Computed values

HfV2N2 (Immm) by r2SCAN → formation energy per atom -1.30 eV/atom
NaNbO3 (P4mm) by HSE06 → formation energy per atom -2.63 eV/atom; vs experiment: NaNbO3 (rhombic, Pbcm): formation enthalpy -1325 kJ/mol (298 K)
tetragonal Rb<sub>2</sub>NaAuH<sub>6</sub> (I4/mmm, #139) by HSE06 (remark: doubtful: it includes the strain energy of another functional's geometry) → formation energy per atom -0.13 eV/atom
TaPtNi2Al4 (R3m) by PBEsol → formation energy per atom -0.52 eV/atom
monoclinic Ba<sub>2</sub>C<sub>2</sub>I (C2/c, #15) by r2SCAN → formation energy per atom -0.87 eV/atom
CaGeTe2 (Fd-3m) by PET-OMAD-S (machine-learned potential) → formation energy per atom -0.80 eV/atom
orthorhombic ordered Ta<sub>0.5</sub>Nb<sub>0.5</sub>CrMo (Imm2, #44) by LAK (remark: doubtful: it includes the strain energy of another functional's geometry) → formation energy per atom 0.23 eV/atom
tetragonal Mn<sub>2</sub>SnSe<sub>4</sub> (I-42m, #121) by r2SCAN → formation energy per atom -0.72 eV/atom
trigonal Mg<sub>4</sub>Hg<sub>2</sub>STe<sub>5</sub> (P3m1, #156) by HSE06 → formation energy per atom -0.65 eV/atom
tetragonal Zr<sub>2</sub>CoZn (P4/mmm, #123) by PBEsol (remark: not the ground state; doubtful) → formation energy per atom -0.28 eV/atom
AcLaTl2Te3Se (P1) by r2SCAN → formation energy per atom -1.43 eV/atom
SrMgGe4 (P6/mmm) by HSE06 (remark: doubtful: it includes the strain energy of another functional's geometry) → formation energy per atom -0.15 eV/atom
tetragonal ordered Mg<sub>0.5</sub>Cd<sub>0.25</sub>Hg<sub>0.25</sub>Se (I-42m, #121) by r2SCAN → formation energy per atom -0.98 eV/atom
monoclinic silicon diselenide (C2/c, #15) by r2SCAN → formation energy per atom -0.27 eV/atom; vs experiment: SiSe2 (phase not stated): formation enthalpy -177.6 kJ/mol (single crystal, 298.15 K, fluorine combustion calorimetry)
trigonal Ta<sub>4</sub>V<sub>6</sub>GaSi (P-3m1, #164) by PET-OMat-S (machine-learned potential) → formation energy per atom -0.26 eV/atom
Ba5As2OTe (P4/mmm) by r2SCAN → formation energy per atom -1.80 eV/atom